First-principles data

crystal  space group  system  method  remark  result
an isolated pair of neutral H and Rb atoms  -  lowest electronic state found, relative to the separate atoms  scalar-relativistic CCSD(T)  not checked against measurements  pair interaction energy at an interatomic distance of 1.3 Å 3.822 eV; pair interaction energy at an interatomic distance of 1.4 Å 2.333 eV; pair interaction energy at an interatomic distance of 1.5 Å 1.188 eV; pair interaction energy at an interatomic distance of 1.6 Å 0.310 eV; pair interaction energy at an interatomic distance of 1.8 Å -0.850 eV; pair interaction energy at an interatomic distance of 2 Å -1.459 eV
θ-Al2O3  C2/m  Cl migration by the vacancy mechanism, path: the lowest for long-range travel along one line, on O's site, paired with a vacancy of O, charge +3  GGA-PBEsol  not checked against measurements  minimum eigenvalue of ΔP$_{ij}$ = P$_{ij}$(saddle) − ⟨P$_{ij}$(ground state)⟩, averaged over orientations, P being the elastic dipole tensor (positive for expansion) -11.8 eV; intermediate principal value of the saddle-point elastic dipole tensor relative to the orientation-averaged ground state (positive = expansive) 6.0 eV; largest principal value of the saddle-point elastic dipole tensor relative to the orientationally averaged ground-state dipole tensor (positive for lattice expansion) 13.9 eV
Ba2BiSb2  Immm  r2SCAN structure, axes a < b < c  GGA-PBEsol  without dispersion, so weakly bound layers or chains may lie too far apart  Sharvin conductance per unit area through the (001) plane 0.0743 ×10¹⁵ S/m²; Sharvin conductance per unit area through the (100) plane 0.211 ×10¹⁵ S/m²; Sharvin conductance per unit area through the (010) plane 0.437 ×10¹⁵ S/m²; Sharvin conductance per unit area through the (110) plane 0.305 ×10¹⁵ S/m²; Sharvin conductance per unit area through the (101) plane 0.197 ×10¹⁵ S/m²; Sharvin conductance per unit area through the (011) plane 0.354 ×10¹⁵ S/m²
gas-phase reaction Ge2H6 + H2O → GeH3(OH) + GeH4  -  -  transition-state theory on r2SCAN-D4//PBE0-D3(BJ)  not checked against measurements; the barrier from the reactants' complex may be much higher  log10 of the pseudo-first-order rate coefficient (s⁻¹) at 200 °C under 100 Pa of the co-reactant -16.2; log10 of the pseudo-first-order rate coefficient (s⁻¹) at 300 °C under 100 Pa of the co-reactant -12.7; log10 of the pseudo-first-order rate coefficient (s⁻¹) at 400 °C under 100 Pa of the co-reactant -10.2
reaction of Mo(OH)* with H* forming Mo* and H$_{2}$O* on Mo(111)  -  -  RPBE//rev-vdW-DF2  this method puts whole depositions too far uphill  reaction energy with each species adsorbed separately 1.31 eV
La$_{3}$Sn$_{5}$ intermetallic  Cmcm  r2SCAN-optimized geometry with lattice parameters b < a < c  GGA-PBEsol  -  Sharvin conductance per unit area through the (111) plane 0.282 ×10¹⁵ S/m²
zinc-blende gallium phosphide  -  P-site vacancy, net charge +1 e  r²SCAN  the vacancy's electrons may be shared out unevenly  mean Bader charge on 2 Ga atoms at 2.1 Å from the defect centre 0.52 e; Q_Ga (Bader, single atom at r = 2.6 Å from the defect centre) 0.69 e; Q_Ga (Bader, single atom at r = 2.7 Å from the defect centre) 0.72 e; mean Bader charge on 2 P atoms at 3.7 Å from the defect centre -0.78 e; mean Bader charge on 5 P atoms at 3.8 Å from the defect centre -0.78 e; mean Bader charge on 5 P atoms at 3.9 Å from the defect centre -0.78 e
the gas-phase dissociation Cu(OAc)2 → Cu(OAc) + OAc  -  -  ωB97M-V//ωB97X-D3(BJ)  not checked against measurements  bond strength (BDE, 0 K) 3.61 eV
amorphous Ga-Zn oxide (Ga:Zn = 1:1)  -  O atom (bonded to 4 Zn; 3.02 Å from the defect) at interstitial H (charge +1; as a hydroxyl; nearest metals Zn at 2.4 Å, Zn at 2.4 Å, Zn at 2.5 Å, Ga at 2.6 Å and Ga at 2.7 Å)  HSE06 on r2SCAN geometries  such values missed their lab check; a learned potential made the glass; includes a lasting rearrangement of the glass  C_Q(¹⁷O) -0.89 MHz
the gas-phase ion-pair formation e⁻ + CHF2CF2 → CHF2⁺ + CF2⁻ + e⁻  -  parent molecule: 1,1,2,2-tetrafluoroethyl radical  CCSD(T)//ωB97X-D3(BJ)  not checked against measurements  thermodynamic threshold energy at 0 K 10.80 eV
a-InGaZnO$_{4}$ (low density, 5.24 g/cc)  -  O atom (neighbours Ga at 1.91 Å (which has 4 O), Zn at 1.95 Å (4 O), In at 2.17 Å (5 O)), quenched structure 1, no defects, broadening of 1 eV, energy axis shifted so the ZnO peak matches experiment  LAK with a full core hole on r2SCAN geometries  not checked against measurements; a learned potential made the glass  O K-edge XANES peak height (absolute cross section, peak 1 of 3) 1.10 Mb; O K-edge absorption cross section at the 2nd of 3 peaks 0.66 Mb; O K-edge XANES peak cross-section (peak 3 of 3) 0.56 Mb
Q³ α-cristobalite SiO$_{2}$(101) surface (4.9 SiOH nm⁻²)  -  band of the bend of OH bonded to Si (mixed with the motion of the slab's own bonds; Si-O stretch of OH bonded to Si; 2 modes per cell) at the reacting site before the step O-H* + SiH2I2 → O-SiH2I* + HI, computational cell 1.6 nm² in area  rev-vdW-DF2  such values missed their lab check in r2SCAN+rVV10  ω$_{harm}$ (intensity-weighted mean) 976 cm⁻¹